DFT results

We ran DFT (r2SCAN) on a Sn$_{\mathrm{C}}$ center (site 3 of 3) in Ge$_3$SiC$_4$ in #8 (1 in 16) and found that its lattice constant a is 6.628 Å, its lattice constant b is 6.612 Å, its lattice constant c is 5.660 Å, its mean distance from the doped site to its nearest neighbour is 2.132 Å and its change in volume per atom is 6.429 %. When a two-dimensional (2D) nanosheet of La$_2$GeI$_2$ in #164 (1 layer) is calculated with r2SCAN+D3(BJ), the mean distance to the nearest neighbour is 3.174 Å, the height between the outermost atoms is 7.487 Å and the lattice constant a is 4.479 Å. When a Va$_{\mathrm{Zr}}$[0] center in NbZrTe$_4$ in #12 (36-atom cell, from the pure elements) is calculated with PET-OMAD-S (machine-learned potential) (remark: doubtful: it includes the strain energy of another functional's geometry), the formation energy is 4.0 eV. When Ni$_3$Mo (10$\bar{1}$0) in #194 (4.3 Å film) is calculated with DFT (r2SCAN), the surface energy is 2.4 J/m². We ran HSE12s on Ag$_2$TeS (100) in #36 (11.1 Å film) (remark: doubtful: this k-mesh is coarse for a metal) and found that its electron affinity is 4.3 eV. When a P$_{\mathrm{Sn}}$ center in half-Heusler SnCoTa (1 in 8) is calculated with optPBE-vdW, the substitution energy is -0.1 eV. When SnCuZr (11$\bar{2}$0) in #186 (6.6 Å film) is calculated with HISS (remark: doubtful: it includes the strain energy of another functional's geometry), the surface energy is 1.6 J/m². We ran r2SCAN+rVV10 on monoclinic Mo2SSeTe2 in Pm and found that its lattice constant a is 5.847 Å, its lattice constant b is 3.394 Å and its lattice constant c is 7.206 Å. We ran DFT (r2SCAN) on Ta$_2$BaO$_6$ in #12 (remark: doubtful) and found that its hole mass (harmonic mean over directions) is 1.321 m_e. When Ta$_4$HfCN$_3$ in #8 is calculated with vdW-DF-cx (remark: doubtful: it includes the strain energy of another functional's geometry), the energy of mixing from HfTa4N4 and HfTa4C4 in the I4/m structure is 1.671 meV/atom. When a neutral Ti vacancy in a sheet of Ti2CF2 (45-atom cell) is calculated with DFT (r2SCAN), the height between the outermost atoms is 4.856 Å, the mean outward shift of the defect site's first shell of neighbours is 0.158 Å and the largest shift of a host atom is 0.299 Å. We ran DFT (r2SCAN) on a Re$_{\mathrm{Co}}$ center in Heusler Co$_2$MnSi (1 in 16) (remark: doubtful: the average over energy may be far from the value at the Fermi level itself, and can even change the other way) and found that its spin polarisation near the Fermi level is 85.35 %. We ran PET-OMat-S (machine-learned potential) on the (101) surface of Rh4PdGa5 in P4/mmm (11.6 Å film) and found that its surface energy is 1.7 J/m². We ran BLYP on RbAgO2 in Cmcm and found that its calculated widest gap near the Fermi level is 1.235 eV and its calculated gap between filled and empty levels is 1.235 eV. When Sn$_3$GaIn$_2$Ag$_2$ in #21 is calculated with r2SCAN+SOC (remark: doubtful: the cell and its end members may not have kept one structure), the energy of mixing from Ag2In3Sn3 and Ag2Ga3Sn3 in the C222 structure is 3.716 meV/atom. We ran hybrid DFT (HSE06) on a Cr$_{\mathrm{Mg}}$[0] center in GaCr$_3$Mg$_2$S$_8$ in #166 (28-atom cell) (remark: not the ground state; doubtful) and found that its calculated widest gap near the Fermi level is 0.285 eV. When an Al$_{\mathrm{Zn}}$ center in ZnPt$_4$La in #65 (1 in 6) is calculated with hybrid DFT (HSE06), the density of states within about 0.4 eV of the Fermi level is 0.318 states/eV per atom. We ran hybrid DFT (HSE06) on Ni$_2$FeNb (100) in #139 (3.6 Å film) and found that its density of states within about 0.2 eV of the Fermi level is 0.333 states/eV per atom, its spin polarisation near the Fermi level is -33.01 % and its largest spin moment on one atom is 3.069 μB. We ran DFT-PBEsol on a Rh$_{\mathrm{Hf}}$ center in HfO$_2$ in #137 (1 in 8) and found that its net spin moment of the cell is 1 μB and its largest spin moment on one atom is 0.645 μB. We ran MACE-MPA-0 (machine-learned potential) on TiTa$_4$C$_5$ (010) in #71 (8.8 Å film) and found that its surface energy is 2.0 J/m². When Pt3SeS5 in Cm is calculated with DFT (LDA) (remark: doubtful), the mean electron effective mass is 0.25 electron masses. When CuNiRu in #156 is calculated with DFT (r2SCAN), the density of states within about 0.4 eV of the Fermi level is 1.139 states/eV per atom. When MgTa2S4 in Pnnm is calculated with SOGGA, the calculated band gap is 0.4 eV. We ran DFT-PBEsol on IrRh3P8 in P1 (remark: doubtful) and found that its hole mass (harmonic mean over directions) is 0.305 m_e. When Ga$_2$PtIrBa (100) in #129 (6.6 Å film) is calculated with r2SCAN+SOC, the calculated band gap is 0.0 eV. We ran HISS on Bi$_2$SnIn$_2$Ca (110) in #26 (12.7 Å film) and found that its calculated band gap is 0.0 eV. We ran DFT (r2SCAN) on GaNi$_2$V (100) in #139 (7.8 Å film) and found that its work function is 4.7 eV. When ZnHg$_2$Cd$_2$S$_5$ (100) in #119 (4.0 Å film) is calculated with DFT (LDA), the surface energy is 0.5 J/m². When a Te$_{\mathrm{Se}}$ center (site 3 of 3) in W$_2$Nb$_2$S$_5$Se$_3$ in #1 (1 in 6) is calculated with hybrid DFT (HSE06), the density of states within about 0.4 eV of the Fermi level is 0.279 states/eV per atom. We ran hybrid DFT (HSE06) on MgAg4Al2 in R-3m and found that its calculated band gap is 0.0 eV. We ran DFT (r2SCAN) on a Va$_{\mathrm{K}}$[0] center in AuNa$_3$K$_2$O$_4$ in #12 (30-atom cell) and found that its mean outward shift of the defect site's first shell of neighbours is 0.113 Å and its largest shift of a host atom is 0.275 Å. When FeCsI$_2$Br in #12 is calculated with DFT-PBEsol, the mean distance from Br to its nearest neighbour is 2.401 Å and the mean distance from I to its nearest neighbour is 2.570 Å.